Calculations on HfNiIrAl intermetallic (F-43m) with DFT (r2SCAN) yield a plasma frequency of 0.39 eV, a rms Fermi velocity of 1.87 ×10⁵ m/s and a resistivity times mean free path of 669 ×10⁻¹⁶ Ω m².
With DFT (r2SCAN), we obtain for CsCl-type YbZn a plasma frequency of 4.52 eV, a rms Fermi velocity of 4.60 ×10⁵ m/s and a resistivity times mean free path of 12.3 ×10⁻¹⁶ Ω m².
Calculations on SrAg3Bi2 (C2/m) with r2SCAN+rVV10 yield a plasma frequency of 2.76 eV, a rms Fermi velocity of 5.08 ×10⁵ m/s, a resistivity times mean free path of 36.2 ×10⁻¹⁶ Ω m², a lowest plasma frequency of 1.80 eV, a highest plasma frequency of 3.81 eV and a resistivity times mean free path along best axis of 21.3 ×10⁻¹⁶ Ω m².
With DFT (r2SCAN), we obtain for RbAgPdF5 (rubidium silver palladium fluoride) (Imma) a plasma frequency of 1.24 eV, a rms Fermi velocity of 2.09 ×10⁵ m/s, a resistivity times mean free path of 80.1 ×10⁻¹⁶ Ω m², a lowest plasma frequency of 0.27 eV, a highest plasma frequency of 1.66 eV and a resistivity times mean free path along best axis of 50.6 ×10⁻¹⁶ Ω m².
With DFT (r2SCAN), we obtain for Mn2Pt9Al intermetallic (P4/mmm) a plasma frequency of 4.72 eV, a rms Fermi velocity of 4.10 ×10⁵ m/s, a resistivity times mean free path of 9.96 ×10⁻¹⁶ Ω m², a lowest plasma frequency of 4.39 eV, a highest plasma frequency of 4.87 eV and a resistivity times mean free path along best axis of 9.37 ×10⁻¹⁶ Ω m².
With DFT (r2SCAN), we obtain for La3Au2Zn4 intermetallic (C2/m) a plasma frequency of 3.97 eV, a rms Fermi velocity of 4.36 ×10⁵ m/s, a resistivity times mean free path of 15.0 ×10⁻¹⁶ Ω m², a lowest plasma frequency of 3.64 eV, a highest plasma frequency of 4.17 eV and a resistivity times mean free path along best axis of 14.1 ×10⁻¹⁶ Ω m².
Calculations on Sr3Pt8Ge (R3m) with DFT (r2SCAN) yield a plasma frequency of 3.34 eV, a rms Fermi velocity of 3.88 ×10⁵ m/s, a resistivity times mean free path of 18.4 ×10⁻¹⁶ Ω m², a lowest plasma frequency of 3.26 eV, a highest plasma frequency of 3.37 eV and a resistivity times mean free path along best axis of 18.3 ×10⁻¹⁶ Ω m².
With DFT (r2SCAN), we obtain for Sc4Co2Ga5 intermetallic (P2/m) a plasma frequency of 3.81 eV, a rms Fermi velocity of 4.34 ×10⁵ m/s, a resistivity times mean free path of 16.5 ×10⁻¹⁶ Ω m², a lowest plasma frequency of 2.72 eV, a highest plasma frequency of 5.15 eV and a resistivity times mean free path along best axis of 9.48 ×10⁻¹⁶ Ω m².
Calculations on Ti2Ni3Pt4 (C2/m) with DFT (r2SCAN) yield a plasma frequency of 2.87 eV, a rms Fermi velocity of 2.48 ×10⁵ m/s, a resistivity times mean free path of 16.4 ×10⁻¹⁶ Ω m², a lowest plasma frequency of 2.63 eV, a highest plasma frequency of 2.99 eV and a resistivity times mean free path along best axis of 13.9 ×10⁻¹⁶ Ω m².
Calculations on Lu5Sn3O (lutetium tin oxide) (P6_3/mcm) with DFT (r2SCAN) yield a plasma frequency of 1.91 eV, a rms Fermi velocity of 3.22 ×10⁵ m/s, a resistivity times mean free path of 45.3 ×10⁻¹⁶ Ω m², a lowest plasma frequency of 1.76 eV, a highest plasma frequency of 2.18 eV and a resistivity times mean free path along best axis of 31.9 ×10⁻¹⁶ Ω m².
Calculations on CaMgZnGa intermetallic (F-43m) with DFT (r2SCAN) yield a plasma frequency of 6.25 eV, a rms Fermi velocity of 11.1 ×10⁵ m/s and a resistivity times mean free path of 13.9 ×10⁻¹⁶ Ω m².
Calculations on SrCa4Pd5 intermetallic (P4/mmm) with DFT (r2SCAN) yield a plasma frequency of 3.63 eV, a rms Fermi velocity of 5.84 ×10⁵ m/s, a resistivity times mean free path of 24.0 ×10⁻¹⁶ Ω m², a lowest plasma frequency of 3.35 eV, a highest plasma frequency of 4.14 eV and a resistivity times mean free path along best axis of 23.3 ×10⁻¹⁶ Ω m².
With r2SCAN+rVV10, we obtain for Ge2SbSe3 (P2_1/m) a plasma frequency of 1.89 eV, a rms Fermi velocity of 4.01 ×10⁵ m/s, a resistivity times mean free path of 59.3 ×10⁻¹⁶ Ω m², a lowest plasma frequency of 0.79 eV, a highest plasma frequency of 2.70 eV and a resistivity times mean free path along best axis of 29.5 ×10⁻¹⁶ Ω m².
With DFT (r2SCAN), we obtain for LiRhGa5 (P4/mmm) a plasma frequency of 5.66 eV, a rms Fermi velocity of 7.55 ×10⁵ m/s, a resistivity times mean free path of 12.6 ×10⁻¹⁶ Ω m², a lowest plasma frequency of 5.49 eV, a highest plasma frequency of 5.99 eV and a resistivity times mean free path along best axis of 11.1 ×10⁻¹⁶ Ω m².
With DFT (r2SCAN), we obtain for BaPt5Au7 intermetallic (Imm2) a plasma frequency of 4.01 eV, a rms Fermi velocity of 5.15 ×10⁵ m/s, a resistivity times mean free path of 16.6 ×10⁻¹⁶ Ω m², a lowest plasma frequency of 3.67 eV, a highest plasma frequency of 4.37 eV and a resistivity times mean free path along best axis of 13.5 ×10⁻¹⁶ Ω m².
With DFT (r2SCAN), we obtain for LaYGa2 (P4/mmm) a plasma frequency of 3.91 eV, a rms Fermi velocity of 5.50 ×10⁵ m/s, a resistivity times mean free path of 19.8 ×10⁻¹⁶ Ω m², a lowest plasma frequency of 3.02 eV, a highest plasma frequency of 4.29 eV and a resistivity times mean free path along best axis of 17.0 ×10⁻¹⁶ Ω m².
With DFT (r2SCAN), we obtain for Ca8Rh3Au2 intermetallic (Cmmm) a plasma frequency of 1.96 eV, a rms Fermi velocity of 3.65 ×10⁵ m/s, a resistivity times mean free path of 48.6 ×10⁻¹⁶ Ω m², a lowest plasma frequency of 1.72 eV, a highest plasma frequency of 2.20 eV and a resistivity times mean free path along best axis of 39.7 ×10⁻¹⁶ Ω m².
Calculations on PuRuB2 (plutonium ruthenium boride) (Pnma) with DFT (r2SCAN) yield a plasma frequency of 2.13 eV, a rms Fermi velocity of 2.12 ×10⁵ m/s, a resistivity times mean free path of 28.0 ×10⁻¹⁶ Ω m², a lowest plasma frequency of 1.54 eV, a highest plasma frequency of 2.72 eV and a resistivity times mean free path along best axis of 18.7 ×10⁻¹⁶ Ω m².
Calculations on CaPd6Cu6 intermetallic (Immm) with DFT (r2SCAN) yield a plasma frequency of 4.17 eV, a rms Fermi velocity of 5.72 ×10⁵ m/s, a resistivity times mean free path of 17.6 ×10⁻¹⁶ Ω m², a lowest plasma frequency of 4.10 eV, a highest plasma frequency of 4.30 eV and a resistivity times mean free path along best axis of 16.7 ×10⁻¹⁶ Ω m².
Calculations on Cu2PdTe4 (copper palladium telluride) (Imma) with DFT (r2SCAN) yield a plasma frequency of 3.76 eV, a rms Fermi velocity of 4.71 ×10⁵ m/s, a resistivity times mean free path of 17.2 ×10⁻¹⁶ Ω m², a lowest plasma frequency of 3.68 eV, a highest plasma frequency of 3.89 eV and a resistivity times mean free path along best axis of 16.2 ×10⁻¹⁶ Ω m².
Calculations on CaPd2GeSi (P4/nmm) with DFT (r2SCAN) yield a plasma frequency of 5.38 eV, a rms Fermi velocity of 6.81 ×10⁵ m/s, a resistivity times mean free path of 11.9 ×10⁻¹⁶ Ω m², a lowest plasma frequency of 3.64 eV, a highest plasma frequency of 6.06 eV and a resistivity times mean free path along best axis of 9.08 ×10⁻¹⁶ Ω m².
Calculations on InGa2Sn2 intermetallic (P4/mbm) with DFT (r2SCAN) yield a plasma frequency of 7.61 eV, a rms Fermi velocity of 10.4 ×10⁵ m/s, a resistivity times mean free path of 9.49 ×10⁻¹⁶ Ω m², a lowest plasma frequency of 6.67 eV, a highest plasma frequency of 9.20 eV and a resistivity times mean free path along best axis of 7.06 ×10⁻¹⁶ Ω m².
Calculations on Y3PdAl3 intermetallic (C2/m) with DFT (r2SCAN) yield a plasma frequency of 2.38 eV, a rms Fermi velocity of 2.80 ×10⁵ m/s, a resistivity times mean free path of 27.3 ×10⁻¹⁶ Ω m², a lowest plasma frequency of 1.52 eV, a highest plasma frequency of 2.81 eV and a resistivity times mean free path along best axis of 19.7 ×10⁻¹⁶ Ω m².
With r2SCAN+U, we obtain for Bi2MnSbO8 (Cmmm) a plasma frequency of 2.29 eV, a rms Fermi velocity of 3.71 ×10⁵ m/s, a resistivity times mean free path of 37.4 ×10⁻¹⁶ Ω m², a lowest plasma frequency of 1.55 eV, a highest plasma frequency of 3.15 eV and a resistivity times mean free path along best axis of 20.0 ×10⁻¹⁶ Ω m².